1. gaseous La(CF3)2, name: bis(trifluoromethyl)lanthanum: ωB97M-V//ωB97X-D3(BJ) (remark: not checked against measurements; the neutral has a lower form) ionisation energy (vertical) 6.01 eV, adiabatic ionization energy (rearranged cation) 4.22 eV, vertical electron affinity EA_v 0.81 eV, adiabatic electron affinity (AEA) for forming the rearranged anion 2.88 eV
2. Ru [P63/mmc], interstitial O at the basal ⟨a⟩ edge dislocation, Burgers vector 1/3⟨11-20⟩, line along ⟨1-100⟩, glide plane (0001), one defect per 9.3 Å of line: r2SCAN on PBEsol geometries (remark: this method missed its lab check in other metals) binding energy to the dislocation (positive = attractive) 2.64 eV
3. silicon [No. 227], under hydrostatic tension: r2SCAN lowest phonon frequency at 12% mean linear strain (small-supercell wavevectors, translational modes excluded, negative if imaginary) 4.41 THz
4. gas-phase reaction Al(CH2CHCH2)Cl2 → Al(CH2CHCH)Cl + HCl: transition-state theory on CCSD(T)//PBE0-D3(BJ) with Lindemann falloff (remark: the same calculation in ωB97M-V missed its lab check on main-group rates; the saddle lies below the separated products) lg(k/s⁻¹) at 300 °C in 100 Pa of N2 -7.9
5. low-density amorphous InGaZnO4 (5.24 g/cm³), O atom (bonded to 2 In, 1 Ga and 1 Zn; 2.87 Å from the defect) at an O vacancy holding two H (charge +2; as one H on metal and a hydroxyl; the missing O was bonded to 2 Ga and 1 Zn; nearest metals Ga at 1.9 Å, Ga at 1.9 Å, Zn at 2.6 Å, In at 3.6 Å and Ga at 3.8 Å): HSE06 on r2SCAN geometries (remark: such values missed their lab check; a learned potential made the glass) C_Q (e²qQ/h) of ¹⁷O -2.28 MHz
6. wz-ZnO with Si and compensating vacancies on 2.08% and 2.08% of the cation lattice sites, respectively, no applied stress, one SQS realization with cell contents Zn46SiO48, uniformly poled (one domain): HSE06 (remark: not checked against measurements) stiffness tensor element c11 199 GPa, stiffness tensor element c12 111 GPa, stiffness tensor element c13 96 GPa, stiffness tensor element c33 206 GPa, stiffness tensor element c44 42 GPa
7. β-Si3N4(0001) surface terminated with 6.0 NH2 and 6.0 NH per nm², band of the free N-H stretch of hydrogen-bonded NH2 bonded to Hf and Si (one mode per cell) at the reacting site after the step N-HfCl3* + NH3 → N-HfCl2(NH2)* + HCl (earlier: HfCl4 binds at N-H and loses Cl as HCl), in-plane cell area of 1.5 nm²: PBEsol (remark: not checked against measurements; the product may have lower forms; rough, from few k-points) in-plane infrared intensity Ix + Iy per cell 51 km/mol
8. a free-standing (111) film of 4 cation layers cut from monoclinic (P21/c) Hf0.5Zr0.5O2, Hf and Zr in alternate planes, bare: HSE06 on r2SCAN+rVV10 geometries (remark: not checked against measurements; the k-mesh can miss a band edge) depth of the bulk conduction band minimum below the mean vacuum level of the two faces 2.64 eV
9. O at an interstitial site in amorphous In-Ga-Zn oxide (In:Ga:Zn = 3:2:1 at. ratio), at a site where it rests at charge 0 as a peroxide ion, with O bonded to In at 2.11 Å, In at 2.34 Å, In at 2.56 Å, and O bonded to In at 2.17 Å, In at 2.26 Å, In at 2.31 Å: HSE06 (relaxed in HSE06) (remark: a learned potential made the glass; not checked against measurements, and a related check on crystals missed; one site in one model; includes a lasting rearrangement of the glass) (0/-1) CTL below the CBM 0.67 eV, (-1/-2) CTL below the CBM 1.37 eV, (0/-2) CTL above the VBM 1.57 eV, (0/-1) CTL above the VBM 1.92 eV, (-1/-2) CTL above the VBM 1.23 eV
10. Ni_3 on TiN(111) whose next N layer is fully replaced by O, adsorbed without reacting with the surface: RPBE (remark: the same calculation in r2SCAN+rVV10 missed its lab check; an idealized termination) energy of the heaped or upright form less the flat-lying form 0.22 eV
11. transition state of the gas-phase protolysis Pt(MeCp)(CH3)3 + HI → Pt(MeCp)(CH3)2I + CH4, singlet pathway, elementary step 2 of 2: ωB97X-D3(BJ) H-C bond distance (bond that forms during the reaction) 1.13 angstrom, MBO(H–C) for the bond formed during the reaction 0.78
12. gallium(III) nitride, fluorine at an interstitial site complexed with phosphorus replacing nitrogen, charge 0, spin 1/2, about Cs symmetry, nucleus: Ga with 3 N at 1.94 Å and 1 P at 2.25 Å, 2.25 Å from the atom with the most spin, mean of 2 alike: r2SCAN on HSE06 geometries (remark: this charge is never the stable one; the isotropic part lacks core polarization; in a test radical the isotropic part was over 25% off the all-electron value) Fermi contact term for ⁶⁹Ga -13.8 MHz, ⁶⁹Ga anisotropic hyperfine parameter b (A∥ = a + 2b) 2.66 MHz
13. vacancy-compensated Er-doped Pca2₁ HfO2, Er on 6.25% of cation sites and vacancies on 1.56% of O sites, (111) film, εxx = εyy = +2%, single SQS cell (Hf30Er2O63): r2SCAN (remark: not checked against measurements) cell length a 5.304 angstrom, b 5.089 angstrom, c 5.120 angstrom
14. aqueous [YCl2(H2O)6]⁺ ion, triangular dodecahedral, 2S+1 = 1: ωB97M-V/SMD//B3LYP-D4 with no outer waters net atomic charge of yttrium from intrinsic atomic orbitals 1.23 e, average Cl ligand charge (IAO) -0.61 e, average H2O ligand charge (IAO) 0.16 e, IAO charge on the most positive H 0.435 e
15. O-doped wurtzite Ga0.75Sc0.25N with O on 6.25% of anion sites and charge-compensating vacancies on 2.08% of cation sites, no applied stress, one SQS realization with cell contents Ga35Sc12N45O3, uniformly poled (one domain): r2SCAN+rVV10 (remark: this method missed its lab check) piezoelectric strain constant d33 9.9 pm/V, piezoelectric strain constant d31 -4.1 pm/V, piezoelectric strain constant d15 -3.8 pm/V, thin-film piezoelectric coefficient d33,f along c, substrate-clamped 6.10 pm/V
16. a-InGaZnO (In:Ga:Zn = 1:2:1), O atom (bonded to 3 In and 1 Ga; 3.71 Å from the defect) at interstitial H (charge +1; as a hydroxyl; nearest metals In at 2.5 Å, Ga at 2.5 Å, In at 2.6 Å, Ga at 3.0 Å and Ga at 3.0 Å): r2SCAN (remark: such values missed their lab check; a learned potential made the glass; includes a lasting rearrangement of the glass) C_Q (e²qQ/h) of ¹⁷O -2.05 MHz, ηQ 0.85
17. a free-standing (112) film of 8 cation layers cut from tetragonal (P42/nmc) ZrO2, indexed on a 3.6 × 3.6 × 5.2 Å cell, with 5 H2O taken up on each face per 37 Å² cell: r2SCAN+rVV10 (remark: not checked against measurements; it may have no barrier to the lower form; some molecules are loosely bound and turn easily; sensitive to the arrangement of H; only metastable; the k-mesh can miss a band edge) depth of the bulk conduction band minimum below the mean vacuum level of the two faces 1.43 eV
18. Si dangling bond, Si_3 backbonds, near the SiO2/Si0.75Ge0.25(001) interface with Si0.75Ge0.25 pseudomorphic to Si, 0.8 Å into the Si0.75Ge0.25 from interface 2, total charge 0, reaction: Si-H → bare Si + H in a nearby bond: r2SCAN (remark: one path at one site in one model; the products have a lower arrangement; the same calculation in HSE06 missed its lab check) energy of the transition state relative to the final state 0.50 eV, reaction energy, ΔE 1.84 eV
19. α-cristobalite SiO2(101) slab with single (Q3) silanols at a coverage of 4.9 nm⁻², O atom (in C2H8HfInO3; bonded to Hf and In; accepting an H bond from O) of the adsorbed product of the step Hf-O-H* + InMe3 → Hf-O-InMe2* + CH4 (earlier: HfCl4 binds at O-H and loses Cl as HCl, then H2O replaces the grafted group's Cl with OH, releasing HCl (three times)), surface concentration Γ = 0.61 nm⁻²: r2SCAN ΔSCF on r2SCAN+rVV10 geometries (remark: not checked against measurements; the product may have lower forms) O 1s binding energy shift relative to O bonded to 2 H in gas-phase H2O -4.39 eV, initial-state term of ΔEB(O 1s) relative to O attached to 2 H in H2O gas -0.70 eV, screening contribution to the O 1s binding energy shift with respect to O bound to 2 H atoms in gaseous H2O -3.69 eV
20. aqueous half-reaction [Fe(NH3)4(H2O)2]³⁺ + e⁻ ⇌ [Fe(NH3)4(H2O)2]²⁺: PBE0-D3(BJ)/SMD//B3LYP-D4 with no outer waters and a literature proton hydration energy (remark: the same calculation in ωB97M-V/SMD missed its lab check; the method's mean absolute error on like measurements is 0.38 V; a species may have a lower form) standard reduction potential E° versus the standard hydrogen electrode 1.11 V
21. transition state for diffusion of S into the Si-terminated tetragonal MoSi2(112) surface, θ_S = 1.2 atoms/nm², between the lowest surface minimum and the lowest subsurface minimum at depth ≤ 2.15 Å: rev-vdW-DF2 (remark: rough, as the saddle is mainly a motion of other atoms; the saddle leads to a state with a displaced host atom) S local-mode frequency, lower of two normal to the migration path, host frozen 309 cm⁻¹, S local vibrational mode (LVM) frequency, higher of two normal to the migration path, host frozen 427 cm⁻¹
22. Cu(CH3N(CH3)CH2C(CH3)O)* on Cu(111): rev-vdW-DF2 nearest-neighbour distance from adsorbate Cu to surface Cu 2.40 angstrom, largest C-C bond length inside the adsorbate 1.52 angstrom, d_C–O of the adsorbed species 1.23 angstrom, d_Cu–N of the adsorbed species 2.11 angstrom, maximum C-N bond length within the adsorbate 1.48 angstrom
23. tetragonal (P42/nmc) Hf0.5Zr0.5O2 with Sc on 6.25% of the cation sites, compensating vacancies on 1.56% of the O sites and uncompensated vacancies on 1.56% of the O sites, stress-free, one quasi-random Hf15Zr15Sc2O62 cell: HSE06 on r2SCAN+rVV10 geometries (remark: not checked against measurements) calculated electronic band gap (counting any defect levels) 2.2 eV
24. (110) surface of molybdenum with a 2×1 superstructure of oxygen in threefold hollows at half-monolayer coverage, C atom (in C8H10O2Ru; bonded to 3 C and Ru; one of 2 alike) of reacted tricarbonyl(2,3-dimethylbutadiene)ruthenium (split into C8H10O2Ru (on Mo and O) and CO (on Mo)), surface concentration Γ = 0.89 nm⁻²: PBEsol ΔSCF on r2SCAN+rVV10 geometries (remark: not checked against measurements; other products may be lower) core-level C 1s binding-energy shift (relative to C bonded to 3 C and Ru in gaseous Ru(dmbd)(CO)3, after adding the adsorbate-free surface's work function) -1.01 eV
25. lanthanum aluminum bromide La4Al5Br2 [No. 65], r²SCAN geometry, c < a < b setting: HSE06 + Boltzmann transport with a constant mean free path (remark: the same calculation in r2SCAN missed its lab check; so anisotropic that a polycrystal's value can lie far from the mean) 295 K Hall concentration (unsigned, from the mean Hall coefficient) 0.471 ×10²² cm⁻³, Hall mobility per nm of mean free path at 295 K 2.47 cm2/V·s
26. monoclinic HfO2(-111) hydroxylated to 2.3 bridged and 2.3 terminal OH groups/nm², C atom (in C2H7OSi; bonded to 3 H and Si; one of 2 alike) of the adsorbed product of the step O-SiMe2(NMe2)* + H2O → O-SiMe2(OH)* + HNMe2 (earlier: SiMe2(NMe2)2 binds at O-H and loses NMe2 as HNMe2), surface concentration Γ = 0.76 nm⁻²: HSE06 ΔSCF on r2SCAN+rVV10 geometries (remark: not checked against measurements; the product may have lower forms) ΔEb(C 1s) vs. C bound to 3 H and one Si in gaseous (CH3)2Si[N(CH3)2]2 -0.25 eV
27. Pt on free-standing pristine 1L h-BN under +6% biaxial strain (tensile): r2SCAN+rVV10 (remark: this method missed its lab check) −ΔE_ads at the most stable site, relative to the free atom 2.19 eV, ETS (through-sheet penetration, free atom = 0) 1.36 eV, ΔE at the most stable site vs. bulk Pt 3.92 eV, ETS for penetration vs. bulk Pt 7.47 eV
28. amorphous indium-gallium oxide (1:2 In:Ga), Ga atom (neighbours O at 1.84, 1.94, 1.95 and 1.97 Å; nearest metal Ga at 2.68 Å; 1.86 Å from the defect) at an O vacancy (charge +1; the missing O was bonded to 3 Ga; nearest metals Ga at 1.6 Å, Ga at 1.9 Å, Ga at 2.2 Å, In at 3.2 Å and Ga at 3.7 Å): HSE06 on r2SCAN geometries (remark: a learned potential made the glass; this form is never the stable one in HSE06) s-like net spin within the atom's PAW radius 0.038 electrons, p spin population ρp inside the atom's PAW sphere 0.050 electrons, net spin of d character in the atom's projector augmented-wave sphere 0.017 electrons
29. MoO2Cl⁺ formation from gas-phase MoO2HCl (e⁻ + MoO2HCl → MoO2Cl⁺ + H + 2e⁻): ωB97M-V//ωB97X-D3(BJ) (remark: not checked against measurements) thermodynamic threshold (T = 0 K) 12.35 eV
30. a-InGaZnO (In:Ga:Zn = 10:1:1), Ga atom (bonded to 4 O; 3.94 Å from the defect) at interstitial H (charge +1; as a hydroxyl; nearest metals In at 2.5 Å, In at 2.7 Å, Ga at 2.7 Å, In at 2.8 Å and In at 2.9 Å): LAK on r2SCAN geometries (remark: such values missed their lab check; a learned potential made the glass; includes a lasting rearrangement of the glass) C_Q (e²qQ/h) of ⁷¹Ga -11.6 MHz
31. amorphous indium-gallium oxide (1:1 In:Ga), O atom (bonded to 2 In and 1 Ga; 3.68 Å from the defect) at an O vacancy holding two H (charge +2; as one H on metal and a hydroxyl; the missing O was bonded to 1 In and 2 Ga; nearest metals In at 2.0 Å, Ga at 2.2 Å, Ga at 2.2 Å, Ga at 3.2 Å and In at 3.3 Å): r2SCAN (remark: not checked against measurements; a learned potential made the glass; the structure isn't a minimum in HSE06; without the cell's charged background, about 0.2 eV higher per unit of positive charge; with the core hole its sign may differ) O 1s binding energy shift in the initial-state approximation, relative to the O mean in the pristine film -0.30 eV, initial-state O 1s core-level shift (CLS) from the same atom's binding energy in the pristine structure -0.15 eV
32. sapphire (aluminum oxide), copper at an interstitial site, ground-state structure at each charge state q: r2SCAN (remark: the supercell may bias an open shell's anisotropy; not checked against measurements) minimum eigenvalue of the elastic dipole tensor P(q = +3), electron chemical potential at the VBM (positive for a defect that expands the host) 9.0 eV, elastic dipole P_mid (intermediate eigenvalue, positive for outward expansion of the crystal), charge +3, EF = VBM 9.0 eV, largest principal value of the elastic dipole tensor in charge state +3 with the Fermi level at the VBM (positive for lattice expansion) 49.2 eV